Crystal  Space group  Case  Theory  Remark  Result
TaInS2  P-6m2  +1.5% uniaxial strain along [1-100]  r2SCAN+SOC  -  density of states within about 0.2 eV of the Fermi level 0.305 states/eV per atom; mean Fermi velocity 5.319 10⁵ m/s
Cd5S2Se2Te  R-3m, no. 166  -  DFT-PBEsol  -  density 6.813 g/cm³; mean distance to the nearest neighbour 2.778 Å; lattice constant a 3.953 Å; lattice constant c 49.26 Å; mean distance from the Cd site to its 6 nearest neighbours 2.814 Å
Hg2SeTe  R3m, no. 160  -  DFT-r2SCAN  doubtful  elastic constant C44 11.39 GPa; Poisson's ratio (Hill average) 0.366; longitudinal speed of sound in a polycrystal 2.813 km/s; transverse speed of sound in a polycrystal 1.291 km/s; elastic Debye temperature 135.7 K
potassium magnesium antimonide (KMgSb)  P4/nmm, no. 129  (110)-plane biaxial strain: -4.5%  DFT-PBE  -  hole mass (harmonic mean over directions) 0.532 m_e; energy relative to the unstrained cell 22.79 meV/atom; mean in-plane stress, positive in tension -2.738 GPa
lanthanum vanadium oxide (La2VO5)  I4/m, no. 87  -  PBE+U  -  energy of formation -3.33 eV per atom
W4MoN5  Cm  at 4 GPa  DFT-r2SCAN  -  volume 10.1 Å³ per atom
tin platinum sulfide (SnPtS4)  P-3m1, no. 164  -  DFT (LDA)  -  energy of formation -0.64 eV per atom
CdBe3S3Se  P3m1  -  PET-MAD-S 1.6+D3(BJ) (machine-learned potential)  -  lowest optical phonon at the zone centre (negative if imaginary) 49.73 cm⁻¹
HfTiO4  Cm  -2% uniaxial strain along [010]  PET-OMat-S (machine-learned potential)  -  volume 13.4 Å³ per atom
MgSnO2  I4mm  -  SevenNet-0+D3(BJ) (machine-learned potential)  -  volume 17.1 Å³ per atom
Ag-Cu-Al compound AgCuAl3  Cm, no. 8  uniaxial strain ε = +0.8% along [100]  DFT-PBEsol  -  density of states within about 0.2 eV of the Fermi level 0.323 states/eV per atom; energy relative to the unstrained cell 0.218 meV/atom; uniaxial stress, positive in tension 0.533 GPa
magnesium cadmium oxide (Mg5Cd2O7)  I4/mmm, no. 139  (001)-plane biaxial strain: -1.5%  DFT-PBE  -  strain normal to the (001) plane 1.408 %
TiWSeTe3  P3m1, no. 156  at a pressure of 3 GPa  DFT-HSE06  doubtful: the gap is so narrow that the bands may be crossed or inverted  calculated band gap 0.11 eV
alpha-WO3  P4/nmm, no. 129  (001)-plane biaxial strain: +1.5%  DFT-PBEsol  doubtful  hole mass (harmonic mean over directions) 1.711 m_e
copper aluminum titanium oxide (CuAlTi2O6)  R3, no. 146  +2.4% (0001) biaxial strain, out-of-plane dimension fixed  DFT-PBEsol  -  lowest optical phonon at the zone centre (negative if imaginary) 60.08 cm⁻¹
In2PAs  P-4m2  +1% biaxial strain in the (110) plane  GFN1-xTB (tight binding)  -  energy relative to the unstrained cell 1.015 meV/atom; mean in-plane stress, positive in tension 0.591 GPa